Calculated properties

compound, space group, functional, result
C7H8N2O, "P21, #4", r2SCAN+rVV10, 2p-projected electron count per C site in the occupied bands 2.7; centroid of the occupied C 2p PDOS (E_VBM = 0) -4.81 eV; 1s-projected electron count per H site in the occupied bands 0.6; centroid of the occupied H 1s PDOS (E_VBM = 0) -6.44 eV; 2p-projected electron count per O site in the occupied bands 4.8; centroid of the occupied O 2p PDOS (E_VBM = 0) -3.26 eV
C12H5Cl5, "P-1, #2", r2SCAN+rVV10, 2p-projected electron count per C site in the occupied bands 3.0; 1s-projected electron count per H site in the occupied bands 0.7; centroid of the occupied H 1s PDOS (E_VBM = 0) -5.64 eV; 3p-projected electron count per Cl site in the occupied bands 5.1; centroid of the occupied Cl 3p PDOS (E_VBM = 0) -3.11 eV
C2H6O2N4, "P21/c, #14", r2SCAN+rVV10, 2p-projected electron count per C site in the occupied bands 2.0; centroid of the occupied C 2p PDOS (E_VBM = 0) -6.55 eV; 1s-projected electron count per H site in the occupied bands 0.5; centroid of the occupied H 1s PDOS (E_VBM = 0) -7.54 eV; 2p-projected electron count per O site in the occupied bands 4.7; centroid of the occupied O 2p PDOS (E_VBM = 0) -3.39 eV
Cl8Cs5IS4U2, "Immm, #71", r2SCAN+rVV10, 5p-projected electron count per Cs site in the occupied bands 6.0; centroid of the occupied Cs 5p PDOS (E_VBM = 0) -8.01 eV; 6d-projected electron count per U site in the occupied bands 2.3; 5f-projected electron count per U site in the occupied bands 2.9; centroid of the occupied U 5f PDOS (E_VBM = 0) -0.79 eV; 3p-projected electron count per S site in the occupied bands 4.2
Ag7In2Ga2 intermetallic, "C2/m, #12", r²SCAN, 4s-projected electron count per Ga site in the occupied bands 1.4; normalized first moment of the occupied Ga 4s projected density of states about EF -6.27 eV; 4p-projected electron count per Ga site in the occupied bands 2.4; normalized first moment of the occupied Ga 4p projected density of states about EF -3.34 eV
yttrium rhodium germanide (Y2Rh2Ge), "C2/c, #15", r²SCAN, 4p-projected electron count per Ge site in the occupied bands 2.9; normalized first moment of the occupied Ge 4p projected density of states about EF -3.40 eV
cesium thallium cadmium chloride (CsTl2CdCl5), "I4/mcm, #140", r2SCAN+rVV10, 5p-projected electron count per Cs site in the occupied bands 6.0; centroid of the occupied Cs 5p PDOS (E_VBM = 0) -6.64 eV; 6s-projected electron count per Tl site in the occupied bands 1.9; centroid of the occupied Tl 6s PDOS (E_VBM = 0) -3.16 eV; 6p-projected electron count per Tl site in the occupied bands 0.8; 4d-projected electron count per Cd site in the occupied bands 10
Co2Sb3Te, "Pm, #6", r²SCAN, 3d-projected electron count per Co site in the occupied bands 8.0; normalized first moment of the occupied Co 3d projected density of states about EF -1.64 eV; 5s-projected electron count per Sb site in the occupied bands 1.7; normalized first moment of the occupied Sb 5s projected density of states about EF -9.27 eV; 5p-projected electron count per Sb site in the occupied bands 3.3; normalized first moment of the occupied Sb 5p projected density of states about EF -3.14 eV
strontium tin antimonide (SrSn3Sb4), "Pnma, #62", r2SCAN+rVV10, 5s-projected electron count per Sn site in the occupied bands 1.6; normalized first moment of the occupied Sn 5s projected density of states about EF -7.01 eV; 5p-projected electron count per Sn site in the occupied bands 2.3; normalized first moment of the occupied Sn 5p projected density of states about EF -3.31 eV; 5s-projected electron count per Sb site in the occupied bands 1.7; normalized first moment of the occupied Sb 5s projected density of states about EF -9.40 eV
K2Y(CO3)(PO4), P21/m, r²SCAN, 3p-projected electron count per P site in the occupied bands 1.1; centroid of the occupied P 3p PDOS (E_VBM = 0) -5.19 eV; 2p-projected electron count per O site in the occupied bands 4.9; centroid of the occupied O 2p PDOS (E_VBM = 0) -2.75 eV
niobium antimonide (NbSb), "Cmcm, #63", r²SCAN, 4d-projected electron count per Nb site in the occupied bands 4.5; normalized first moment of the occupied Nb 4d projected density of states about EF -2.57 eV; 5s-projected electron count per Sb site in the occupied bands 1.5; normalized first moment of the occupied Sb 5s projected density of states about EF -10.44 eV; 5p-projected electron count per Sb site in the occupied bands 3.3; normalized first moment of the occupied Sb 5p projected density of states about EF -4.09 eV
calcium rhodium gallium silicide (CaRh3GaSi), "P-6m2, #187", r²SCAN, 3p-projected electron count per Si site in the occupied bands 2.7; normalized first moment of the occupied Si 3p projected density of states about EF -4.01 eV
C12H17NS2, "P21, #4", r2SCAN+rVV10, 3p-projected electron count per S site in the occupied bands 4.0; centroid of the occupied S 3p PDOS (E_VBM = 0) -2.45 eV
Ba3In2 intermetallic, "P43212, #96", r²SCAN, 5p-projected electron count per Ba site in the occupied bands 6.0; normalized first moment of the occupied Ba 5p projected density of states about EF -14.31 eV; 5s-projected electron count per In site in the occupied bands 1.5; normalized first moment of the occupied In 5s projected density of states about EF -4.94 eV; 5p-projected electron count per In site in the occupied bands 3.1; normalized first moment of the occupied In 5p projected density of states about EF -0.95 eV
ScRu2Sn, P4/mmm, r²SCAN, 5p-projected electron count per Sn site in the occupied bands 2.7; normalized first moment of the occupied Sn 5p projected density of states about EF -3.63 eV
Ba3Mn2HfO9, P63/mmc, r2SCAN+U, 5p-projected electron count per Ba site in the occupied bands 5.9; centroid of the occupied Ba 5p PDOS (E_VBM = 0) -10.39 eV; 3d-projected electron count per Mn site in the occupied bands 4.8; centroid of the occupied Mn 3d PDOS (E_VBM = 0) -3.65 eV; 5d-projected electron count per Hf site in the occupied bands 1.9; centroid of the occupied Hf 5d PDOS (E_VBM = 0) -3.03 eV